## β-Si3N4(0001) surface terminated with 6.0 NH2 and 6.0 NH per nm², band of the rock of CH3 bonded to C (the higher in wavenumber of 2 such; 2 modes per cell) at the reacting site after the step N-H* + Hf(MeCp)2Me(OMe) → N-Hf(MeCp)2(OMe)* + CH4, 1.5 nm² cell
r2SCAN+rVV10 results
remark: not checked against measurements; the product may have lower forms
out-of-plane IR intensity per cell: 3.2 km/mol

## otherwise H-saturated Si(110) surface, band of the antisymmetric C-H stretch of CH3 bonded to Si (2 modes per cell) at the reacting site after the step SiH3CH3(g) → SiH2CH3* + H* (at two bonded surface atoms (bare Si and bare Si)), 1.3 nm² cell
r2SCAN+rVV10 results
remark: not checked against measurements; this method's intensities are noisy on Si and Ge, and weak ones by twofold or more; the product may have lower forms
out-of-plane IR intensity per cell: 2.8 km/mol